DFT results

We ran r2SCAN+rVV10 on tetrakis(dimethylamido)hafnium adsorbed on a full inhibitor layer of pyridine (bound by pyridine → C5H4N* + ½ H2; 4.5 per nm²), less one molecule per cell, on bare (100) face of TiN (1.78 nm² cell) (remark: its electronic state is in doubt) and found that its shortest distance from the molecule's Hf to an inhibitor's H is 3.29 Å, its height of the precursor's Hf above the undisturbed layer's top heavy atom is 3.4 Å and its net Bader charge of the adsorbed molecule is 0.01 e.
When HfCl4 adsorbed on a full inhibitor layer of acetylacetone (enol) (bound by Hacac → C5H7O2* + ½ H2; 2.7 per nm²) on Co (0001), bare (1.47 nm² cell) is calculated with r2SCAN+rVV10, the shortest distance from the molecule's Hf to an inhibitor's H is 2.92 Å, the height of the precursor's Hf above the undisturbed layer's top heavy atom is 3.0 Å and the net Bader charge of the adsorbed molecule is -0.01 e.
When tetrakis(dimethylamido)hafnium adsorbed on a full inhibitor layer of thiophene (bound by thiophene → C4H3S* + ½ H2; 4.7 per nm²) on Cu (111), bare (1.48 nm² cell) is calculated with r2SCAN+rVV10, the shortest distance from the molecule's Hf to an inhibitor's H is 3.35 Å, the height of the precursor's Hf above the undisturbed layer's top heavy atom is 3.7 Å and the net Bader charge of the adsorbed molecule is 0.00 e.
When tetrakis(dimethylamido)hafnium adsorbed on a full inhibitor layer of (dimethylamino)trimethylsilane (bound by SiMe3(NMe2) + H* → SiC3H9* + C2H7N; 3.0 per nm²) on hydroxylated monoclinic ZrO2(-111), with 4.5 bridging OH per nm² (1.33 nm² cell) is calculated with r2SCAN+rVV10, the shortest distance from the molecule's Hf to an inhibitor's H is 3.30 Å, the height of the precursor's Hf above the undisturbed layer's top heavy atom is 3.2 Å and the net Bader charge of the adsorbed molecule is 0.01 e.